Calculated properties

| formula | symmetry | case | method | remark | result |
|---|---|---|---|---|---|
| Na3As-type Li3P | - | C-for-P substitution, in the growth environment that most promotes this defect | r²SCAN with HSE06 band edges | - | formation energy ΔEf with the Fermi level at the center of the bandgap 2.30 eV |
| Chevrel phase CaMo6S8 | - | (11-20)-oriented surface, top layer S, then S | r2SCAN | - | displacement of surface sulfur atoms away from the middle of the slab 0.10 Å |
| Ho2Si4CN6 | #14 | C-site vacancy | DD-RSH-CAM | further charges may be stable; 4f levels left out | transition level ε(4+/2+) measured from the VBM 0.77 eV; transition level ε(4+/2+) measured down from the CBM 4.24 eV; transition level ε(2+/0) measured from the VBM 2.67 eV; transition level ε(2+/0) measured down from the CBM 2.33 eV; acceptor ionization energy (0/1-) 3.78 eV; transition level ε(0/1-) measured down from the CBM 1.23 eV |
| BaZn(CO3)F2 | #176 | interstitial H, in the growth environment that most promotes this defect | r²SCAN with HSE06 band edges | - | E_f(q = +1, EF = E_VBM) -2.05 eV; E_f(q = -1, EF = E_VBM) 7.37 eV |
| magnesium indium aluminum telluride MgInAlTe4 | #82 | Sc-for-Mg substitution | r²SCAN+rVV10 with HSE06 band edges | - | transition level ε(1+/0) measured from the VBM 1.67 eV; donor ionization energy (1+/0) 0.51 eV; acceptor ionization energy (0/1-) 1.85 eV; transition level ε(0/1-) measured down from the CBM 0.34 eV |
| SrCaNF | #160 | Li-for-Ca substitution, in the growth environment that most promotes this defect | r²SCAN with HSE06 band edges | further charges may be stable | formation energy ΔEf with the Fermi level at the center of the bandgap 1.04 eV |
| parakeldyshite (Na2ZrSi2O7) | - | (110)-oriented surface, top layer O, then Na, from the bulk band edges | HSE06 | - | VBM depth below vacuum 7.21 eV |
| WSb2O6 | #2 | interstitial H, in the growth environment that most promotes this defect | r²SCAN with HSE06 band edges | - | formation energy ΔEf with the Fermi level at the center of the bandgap -0.10 eV |
| C16H12CoN2O6 | P21/c | - | HSE06 | - | calculated monolayer band gap 3.96 eV |
| bixbyite In2O3 | #206 | diffusion of interstitial S, q = +2 | r2SCAN | - | migration barrier for 3D diffusion 1.46 eV |
| GeNb3S6 | #193 | neutral Nb-site vacancy, 2a site (0, 0, 0.25), Nb-rich conditions | r2SCAN | - | formation energy E_f 4.86 eV |
| Sr-Ni compound Sr2Ni3 | #164 | - | r²SCAN+rVV10 | - | layer thickness d (between outermost atomic centres) 4.73 Å; strain ε of the layer when freed from the bulk 0.3 %; interlayer d-spacing of the bulk 8.64 Å; shortest interatomic distance between layers 4.49 Å |
| barium zinc nitride Ba2ZnN2 | #139 | (110)-oriented surface, top layer Ba2ZnN2, then Ba2ZnN2, from the bulk band edges | HSE06 | - | VBM depth below vacuum 3.23 eV |
| C8H7KO2S | #14 | F-for-O substitution, 4e site (0.1, 0.06, 0.66) | HSE06 | - | transition level ε(1+/0) measured from the VBM 1.58 eV; donor ionization energy (1+/0) 2.73 eV |
| Sb2S3 | #12 | Mn-for-Sb substitution, Wyckoff position 4i (0.13, 0, 0.49) | r²SCAN+rVV10 with HSE06 band edges | further charges may be stable | donor ionization energy (1+/0) 1.38 eV; acceptor ionization energy (0/1-) 0.61 eV; transition level ε(0/1-) measured down from the CBM 0.99 eV |
| B-type AlP3O9 | P21/c | neutral Al vacancy, Al-rich | r2SCAN | - | unrelaxed formation energy E_f 17.00 eV; total moment difference (final − initial) 3 μB |